Simulation summary

compound & system & theory & remark & max. harmonic vib. freq. [cm^-1] \\
\hline
H$_3$PO$_2$(aq) & singlet, protonated at O; ligand, in any protonation state: hypophosphite & B3LYP-D4/C-PCM with no outer waters & - & 3726 \\
[Au(OH)$_4$]- (solvent: water) & square-planar geometry, singlet state & B3LYP-D4/C-PCM with no outer waters & - & 3776 \\
[Zn(NH$_3$)(OH)(H$_2$O)$_3$]⁺ in aqueous solution & singlet, trigonal-bipyramidal structure & B3LYP-D4/C-PCM with no outer waters & - & 3834 \\
aqueous [VO2(C2H4NO2)(H2O)] & distorted trigonal bipyramidal, singlet, ligand bound by 1 amine N and 1 carboxyl O; ligand, in any protonation state: glycinate & B3LYP-D4/C-PCM with no outer waters & - & 3797 \\
[Cu(C$_2$O$_4$)(OH)(H$_2$O)$_2$]- (solvent: water) & square pyramidal, doublet, ligand bound by 2 carboxyl O; ligand, in any protonation state: oxalate & B3LYP-D4/C-PCM with no outer waters & - & 3842 \\
aqueous [Zn(C8H4O4)(H2O)5] & octahedral, singlet, ligand bound by 1 carboxyl O; ligand, in any protonation state: phthalate & B3LYP-D4/C-PCM with no outer waters & - & 3827 \\
aqueous [RuF3(OH)3]²⁻ & octahedral, triplet & B3LYP-D4/C-PCM with no outer waters & - & 3758 \\
aqueous [Zn(H2P2O7)(H2O)4] & octahedral, singlet, ligand bound by 2 phosphoryl O, protonated at phosphoryl O ×2; ligand, in any protonation state: pyrophosphate & B3LYP-D4/C-PCM with no outer waters & - & 3828 \\
[Mn(C$_2$H$_4$NO$_2$)(H$_2$O)$_4$]⁺ in aqueous solution & octahedral, sextet, ligand bound by 1 amine N and 1 carboxyl O; ligand, in any protonation state: glycinate & B3LYP-D4/C-PCM with no outer waters & - & 3834 \\
Ce(C$_4$H$_4$O$_6$)(H$_2$O)$_6$²⁺ (aq) & square antiprismatic, singlet, ligand bound by 1 alcohol O and 1 carboxyl O, protonated at alcohol O and carboxyl O; ligand, in any protonation state: L-tartrate & B3LYP-D4/C-PCM with no outer waters & - & 3827 \\
[GaCl$_3$(H$_2$O)](aq) & singlet, tetrahedral structure & B3LYP-D4/C-PCM with no outer waters & - & 3749 \\
aqueous [Y(HO2)2(H2O)5]⁺ & distorted tricapped trigonal prismatic, singlet, ligand bound by 2 O and 2 OH, protonated at coordinated O ×2; ligand, in any protonation state: peroxide & B3LYP-D4/C-PCM with no outer waters & - & 3842 \\
aqueous [Sn(C5H7O2)(H2O)2]⁺ & distorted seesaw, singlet, ligand bound by 2 carbonyl O; ligand, in any protonation state: acetylacetonate & B3LYP-D4/C-PCM with no outer waters & - & 3818 \\
[Sb(OH)$_5$(H$_2$O)](aq) & octahedral structure, 2S + 1 = 1 & B3LYP-D4/C-PCM with no outer waters & - & 3781 \\
[Cr(HO$_2$)(OH)(H$_2$O)$_4$]⁺ in aqueous solution & octahedral, quartet, ligand bound by 1 O, protonated at O; ligand, in any protonation state: peroxide & B3LYP-D4/C-PCM with no outer waters & - & 3812 \\
aqueous [SiO2F(OH)]²⁻ & tetrahedral, singlet & B3LYP-D4/C-PCM with no outer waters & - & 3814 \\
aqueous [Ru(C3H6NO2)(H2O)4]²⁺ & octahedral, doublet, ligand bound by 1 amine N and 1 carboxyl O; ligand, in any protonation state: β-alaninate & B3LYP-D4/C-PCM with no outer waters & - & 3793 \\
Co(C$_3$H$_3$N$_2$)(H$_2$O)$_5$²⁺ (aq) & octahedral, quintet, ligand bound by 1 ring N; ligand, in any protonation state: imidazole & B3LYP-D4/C-PCM with no outer waters & a ligand is largely a radical, so the oxidation state is only formal & 3830 \\
[AuCl$_2$(OH)(H$_2$O)](aq) & square-planar geometry, singlet state & B3LYP-D4/C-PCM with no outer waters & - & 3742 \\
[ZrCl(OH)$_3$(H$_2$O)$_2$](aq) & S = 0 state in a distorted octahedral environment & B3LYP-D4/C-PCM with no outer waters & - & 3842 \\
[Si(C$_6$H$_5$O)(OH)$_3$](aq) & tetrahedral, singlet, ligand bound by 1 phenolic O; ligand, in any protonation state: phenolate & B3LYP-D4/C-PCM with no outer waters & - & 3814 \\
[Cr(H$_2$O)$_6$]3+ cation in aqueous media & octahedral quartet, three unpaired electrons & B3LYP-D4/C-PCM with no outer waters & - & 3778 \\
[Ca(NO$_3$)(H$_2$O)$_6$]⁺ in aqueous solution & distorted dodecahedral, singlet, ligand bound by 2 O; ligand, in any protonation state: nitrate & B3LYP-D4/C-PCM with no outer waters & - & 3850 \\
[Ag(C$_2$H$_2$N$_3$)(H$_2$O)](aq) & linear, singlet, ligand bound by 1 ring N; ligand, in any protonation state: 1,2,4-triazole & B3LYP-D4/C-PCM with no outer waters & - & 3813 \\
[Cu(CN)$_2$(H$_2$O)$_2$]- (solvent: water) & roughly seesaw, singlet, ligand bound by 2 C; ligand, in any protonation state: cyanide & B3LYP-D4/C-PCM with no outer waters & - & 3847 \\
[FeF(H$_2$O)$_5$]⁺ in aqueous solution & octahedron, 2S+1 = 5 & B3LYP-D4/C-PCM with no outer waters & - & 3834 \\
[Ga(C$_2$H$_3$N)(H$_2$O)$_5$]3+ cation in aqueous media & octahedral, singlet, ligand bound by 1 N; ligand, in any protonation state: acetonitrile & B3LYP-D4/C-PCM with no outer waters & - & 3780 \\
[Sr(C$_4$H$_4$O$_6$)(H$_2$O)$_7$](aq) & capped square antiprismatic, singlet, ligand bound by 2 carboxyl O, protonated at alcohol O ×2; ligand, in any protonation state: L-tartrate & B3LYP-D4/C-PCM with no outer waters & - & 3848 \\
aqueous [TaCl2(OH)3(H2O)] & octahedral, singlet & B3LYP-D4/C-PCM with no outer waters & - & 3822 \\
Co(C$_2$H$_8$N$_2$)$_2$(H$_2$O)$_2$²⁺ (aq) & octahedral, quartet, ligand bound by 4 amine N; ligand, in any protonation state: ethylenediamine & B3LYP-D4/C-PCM with no outer waters & - & 3833 \\
[Sb(C$_3$H$_2$O$_4$)(OH)$_2$(H$_2$O)]- (solvent: water) & seesaw, singlet, ligand bound by 1 carboxyl O; ligand, in any protonation state: malonate & B3LYP-D4/C-PCM with no outer waters & - & 3806 \\
aqueous [MnCl4(H2O)2]⁻ & octahedral, quintet & B3LYP-D4/C-PCM with no outer waters & - & 3830 \\